First-principles data

SG4 predicts that the (100) facet of In2 Ni1 Sc2 Sn4 in Cmmm, no. 65 (slab thickness = 8.5 Å) (remark: doubtful: it includes the strain energy of another functional's geometry) has a γ_surf of 1.1 J m-2.

DFT (PBEsol) gives the (110) surface of Ti3MoCu2 in P4/mmm (8.9 Å film) a γ_surf of 2.1 J m-2.

DFT (PBEsol) predicts that the (100) facet of Au1 Li1 S2 in C2/m, no. 12 (slab thickness = 16.8 Å) has a γ_surf of 0.2 J m-2.

r2SCAN meta-GGA predicts that the (100) facet of Co1 La1 Sr1 in Cmcm, no. 63 (slab thickness = 7.8 Å) (remark: doubtful) has a γ_surf of 0.6 J m-2.